Computed values

Crystal, Space group, Case, Theory, Lowest optical phonon at the zone centre (negative if imaginary) [cm⁻¹]
Hf2MoAu, P4/mmm, -, HSEsol, 73.41
VLiTe2, P63/mmc, +2% biaxial (0001) strain at constant perpendicular cell length, HSE, 34.05